{"compound": "Ti3MnPd4", "space_group": "P4/mmm", "system": "neutral Ti vacancy (14-fold site), 32-atom cell", "method": "r2SCAN", "D(E) averaged from about 0.4 eV below to about 0.4 eV above EF [states/eV per atom]": 0.702, "spin polarisation near the Fermi level [%]": -14.70, "total spin magnetic moment of the cell [μ_B]": 5.097, "largest local magnetic moment (spin contribution) [μ_B]": 2.581}
{"compound": "Zr₃Ir₂RhAl₃(10-10) surface", "space_group": "P-62m", "system": "12.2 Å thin film", "method": "PBEsol", "D(E) averaged from about 0.2 eV below to about 0.2 eV above EF [states/eV per atom]": 0.707}
{"compound": "NaCaNi4In4", "space_group": "P-1", "method": "HSE06", "incompressibility [GPa]": 62}
{"compound": "ScPd₅Te", "space_group": "P4/mmm", "system": "substitutional P impurity at the Te site, site fraction 1/4", "method": "r2SCAN", "length of lattice vector a [Å]": 4.071, "unit-cell edge length c [Å]": 7.149, "mean dopant-site bond length (CN = 8) [Å]": 2.509, "volume change per atom [%]": -2.898}
{"compound": "TiNbCo₄Al₂", "space_group": "P-4m2", "system": "neutral vacancy on the Nb sublattice, 32 atoms per supercell, pure elements as reference", "method": "TM", "remark": "doubtful: it includes the strain energy of another functional's geometry", "formation energy [eV]": 1.60}
{"compound": "Y3Au2Ge4", "space_group": "C2/m", "system": "(110) surface, 8.0 Å film", "method": "HSE06", "remark": "doubtful: it includes the strain energy of another functional's geometry", "surface energy per unit area [J/m2]": 0.94}
{"compound": "LaRu₂GeN(100) surface", "space_group": "Cmcm", "system": "7.9 Å thin film", "method": "r2SCAN+SOC", "work function φ [eV]": 3.72}
{"compound": "Pt₅Au", "space_group": "P4/mmm", "system": "substitutional Ni impurity at the Pt site (site 3 of 3), 5% Ni doping", "method": "r2SCAN", "spin polarisation near the Fermi level [%]": -11.14, "total spin magnetic moment of the cell [μ_B]": 4.184, "largest local magnetic moment (spin contribution) [μ_B]": 1.141}
{"compound": "MgSnGe₂O₆(001) surface", "space_group": "C2/c", "system": "8.0 Å thin film", "method": "SevenNet-l3i5 (machine-learned potential)", "surface energy per unit area [J/m2]": 0.79}
{"compound": "RhPSe", "space_group": "P2₁3", "method": "HSE03", "median energy of optical transitions [eV]": 3.761}
{"compound": "ordered Zr₀.₅Ti₀.₅VSi₄", "space_group": "P1", "system": "neutral N interstitial defect, periodic cell with 36 atoms", "method": "r2SCAN", "D(E) averaged from about 0.4 eV below to about 0.4 eV above EF [states/eV per atom]": 0.414}
{"compound": "Au₄Ag₂Cd₃", "space_group": "C2/m", "method": "PET-OMAD-S (machine-learned potential)", "mean atomic volume [Å3/atom]": 17.6}
{"compound": "CdSe", "space_group": "Fm-3m", "system": "substitutional Br impurity at the Se site, site fraction 1/16", "method": "BEEF-vdW", "substitution energy E_sub [eV]": -0.95}
{"compound": "ordered Pd₂ZnSn₀.₅Ge₀.₅", "space_group": "P4/mmm", "method": "PBEsol", "D(E) averaged from about 0.4 eV below to about 0.4 eV above EF [states/eV per atom]": 0.379}
{"compound": "Ru₉Ir₅", "space_group": "P3m1", "system": "substitutional Cu impurity at the Ir site (site 2 of 5), 6.67% Cu doping", "method": "PBEsol", "D(E) averaged from about 0.4 eV below to about 0.4 eV above EF [states/eV per atom]": 0.888}
{"compound": "TiCoCuAl", "space_group": "F-43m", "system": "substitutional Zn impurity at the Cu site, site fraction 1/8", "method": "TM", "remark": "doubtful: it includes the strain energy of another functional's geometry", "substitution energy E_sub [eV]": 0.06}